DFT results

Calculations on monoclinic C14H18O4 (No. 4) with r²SCAN+rVV10 shifted to the HSE06 gap yield a direct absorption onset at α = 1 μm⁻¹ of 4.48 eV, a theoretical excess of the optical onset over the energy gap of 0.11 eV, a direct absorption onset at α = 10 μm⁻¹ of 5.45 eV, an absorption coefficient at 589 nm from direct transitions of 0.00 per μm and a η_max of an ideal 0.5 μm thick solar cell (direct transitions only) of 0.0 %. With r²SCAN shifted to the HSE06 gap, we obtain for orthorhombic Y2(SO4)3 (No. 60) a direct absorption onset at α = 1 μm⁻¹ of 7.83 eV, a theoretical excess of the optical onset over the energy gap of 0.10 eV, a direct absorption onset at α = 10 μm⁻¹ of 7.94 eV, an absorption coefficient at 589 nm from direct transitions of 0.00 per μm and a η_max of an ideal 0.5 μm thick solar cell (direct transitions only) of 0.0 %.